Formula	Symmetry	Method	Shear modulus G [GPa]	Young's modulus of elasticity [GPa]	ν	ρ [g/cm^3]	B [GPa]	A_U
ordered RhSb0.5As0.5	Pmn2_1	r2SCAN meta-GGA	60.7	162	0.33	9.77	158	0.54
ordered NiGe0.125Si0.875	P-1	r2SCAN meta-GGA	86.8	224	0.29	6.35	175	1.8